Computed values

Q: What does ωB97M-V/SMD//B3LYP-D4 give for strained SiO2 etching by HF2⁻(aq) (ring cluster SiF2O(SiH2O)2, Si-O bond broken at SiF2-O) (associative alternative to the lowest reaction path identified, at 1 M etchant with 3 more explicit waters) (remark: this method missed its lab check)?
A: The largest free energy barrier at 25 °C measured from the reactants or any preceding minimum is 18.1 kJ/mol.

Q: What does r²SCAN-D4/SMD//B3LYP-D4 give for the aqueous cleavage of the Si-O bond of SiF2-O in the ring SiF2O(SiH2O)3 (a cluster model of SiO2) by HF (associative alternative to the lowest reaction path identified, at 1 M etchant with 3 more explicit waters) (remark: this method missed its lab check)?
A: The largest free energy barrier at 25 °C measured from the reactants or any preceding minimum is 43.1 kJ/mol.

Q: What does LC-ωPBE-D3(BJ)/SMD//B3LYP-D4 give for aqueous-phase Si–Br cleavage through NH3 attack on a Si(SiH3)3–Br cluster representing silicon after halogen etching (extra explicit waters: 3, etchant: 1 M, mechanism: associative) (remark: this method missed its lab check)?
A: The largest free energy barrier at 25 °C measured from the reactants or any preceding minimum is 43.6 kJ/mol and the base-10 logarithm of the per-bond Eyring rate in s⁻¹ at 25 °C and an etchant concentration of 1 mol L⁻¹ is 5.2.

Task: estimate the LC-ωPBE-D3(BJ)/SMD//B3LYP-D4 result for the reaction of H3O⁺(aq) with the Al2O3 model cluster AlF2(H2O)-OAl(OH)2(H2O) that hydrolyzes the Al–O bond (hydrolysis reaction, 3 additional explicit waters, etchant concentration 1 mol/L) (remark: this method missed its lab check; the metal has fewer neighbors than in many solids, so may react far more easily than its film; the metal may hold too few waters; ωB97M-V's barriers on metals are below measured ones; forms with a further bridge, which can be much lower, were left out).
Answer: largest free energy barrier at 25 °C measured from the reactants or any preceding minimum 54.2 kJ/mol and base-10 logarithm of the per-bond Eyring rate in s⁻¹ at 25 °C and an etchant concentration of 1 mol L⁻¹ 3.3

Task: estimate the r²SCAN-D4/SMD//B3LYP-D4 result for the Ta–O bond-breaking reaction of TaO(OH)2-OTaO(OH)2 (Ta2O5 cluster model) in water with NH2OH as the O-nucleophile (extra explicit waters: 3, etchant: 1 M, path: new group binds to the metal first) (remark: this method missed its lab check; the metal has fewer neighbors than in many solids, so may react far more easily than its film; the metal may hold too few waters; ωB97M-V's barriers on metals are below measured ones; forms with a further bridge, which can be much lower, were left out).
Answer: largest free energy barrier at 25 °C measured from the reactants or any preceding minimum 52.0 kJ/mol and base-10 logarithm of the per-bond Eyring rate in s⁻¹ at 25 °C and an etchant concentration of 1 mol L⁻¹ 3.7

Task: estimate the LC-ωPBE-D3(BJ)/SMD//B3LYP-D4 result for Si nitride Si-N bond cleavage by F⁻ (Si(NHSiH3)(NH2)2-NH2 cluster, water as solvent) (extra explicit waters: 3, etchant: 1 M, mechanism: associative) (remark: this method missed its lab check; ωB97M-V's Si-N barriers are far below those from measured etch rates).
Answer: largest free energy barrier at 25 °C measured from the reactants or any preceding minimum 75.7 kJ/mol and base-10 logarithm of the per-bond Eyring rate in s⁻¹ at 25 °C and an etchant concentration of 1 mol L⁻¹ -0.5

Task: estimate the ωB97M-V/C-PCM//B3LYP-D4 result for aqueous-phase Si–N bond rupture by H3PO4 at a corner SiF-NH linkage (silicon nitride modelled as a Si4(NH)6 cage with H on its other corners) (associative alternative to the lowest reaction path identified, at 1 M etchant with 3 more explicit waters) (remark: this method missed its lab check; ωB97M-V's Si-N barriers are far below those from measured etch rates).
Answer: largest free energy barrier at 25 °C measured from the reactants or any preceding minimum 37.2 kJ/mol

Task: estimate the LC-ωPBE-D3(BJ)/SMD//B3LYP-D4 result for water-induced Ga–N bond scission in aqueous GaCl2(H2O)-NH2 (a molecular model of GaN) (hydrolysis pathway, in pure water, 3 extra water molecules treated explicitly) (remark: this method missed its lab check; the metal has fewer neighbors than in many solids, so may react far more easily than its film; the metal may hold too few waters; ωB97M-V's barriers on metals are below measured ones).
Answer: largest free energy barrier at 25 °C measured from the reactants or any preceding minimum 54.3 kJ/mol and log₁₀(k_TST/s⁻¹) per bond (pure H₂O, 25 °C) 3.3

Q: What does DLPNO-CCSD(T)/CBS//B3LYP-D4 plus ωB97M-V/SMD solvation give for the aqueous cleavage of the Si-Ge bond of SiH2F-GeH3 (a cluster model of SiGe) by water (3 further explicit waters, in pure water, associative path) (remark: this method missed its lab check; ωB97M-V's barriers for Ge and SiGe are far above those from measured etch rates)?
A: The largest free energy barrier at 25 °C measured from the reactants or any preceding minimum is 83.9 kJ/mol and the log₁₀(k_TST/s⁻¹) per bond (pure H₂O, 25 °C) is -1.9.

Q: What does PBE0-D3(BJ)/SMD//B3LYP-D4 give for aqueous-phase NH3 attack on a GeH(GeH3)2–H cluster representing germanium with cleavage of the Ge–H bond (microsolvated by 3 extra waters, 1 mol/L etchant, direct reaction without forming an adduct, not the most favorable path found) (remark: this method missed its lab check; ωB97M-V's barriers for Ge and SiGe are far above those from measured etch rates)?
A: The largest free energy barrier at 25 °C measured from the reactants or any preceding minimum is 165.1 kJ/mol.

Q: What does r²SCAN-D4/SMD//B3LYP-D4 give for the reaction of H3O⁺(aq) with the SiCN model cluster Si(OH)3-N(CH3)2 that hydrolyzes the Si–N bond (associative alternative to the lowest reaction path identified, at 1 M etchant with 3 more explicit waters) (remark: this method missed its lab check; ωB97M-V's Si-N barriers are far below those from measured etch rates)?
A: The largest free energy barrier at 25 °C measured from the reactants or any preceding minimum is 31.9 kJ/mol.

Q: What does r²SCAN-D4/SMD//B3LYP-D4 give for the aqueous cleavage of the Si-N bond of Si(NH2)3-NH2 (a cluster model of silicon nitride) by water (helped by H3PO4) (3 further explicit waters, etchant at 1 mol/L, associative path) (remark: this method missed its lab check; ωB97M-V's Si-N barriers are far below those from measured etch rates)?
A: The largest free energy barrier at 25 °C measured from the reactants or any preceding minimum is 36.1 kJ/mol and the base-10 logarithm of the per-bond Eyring rate in s⁻¹ at 25 °C and an etchant concentration of 1 mol L⁻¹ is 6.5.